First-principles data

- V_O + N near the interface of a-Al2O3 on bixbyite In2O3(001), in bixbyite In2O3, 7.3 Å from interface 1: HSE06 (remark: one site in one model; shallow levels aren't counted; the defect moves or rebonds away from this site; a more oxidized form may be more stable) equilibrium charge state (EF at the VBM of bixbyite-phase In2O3) 5 e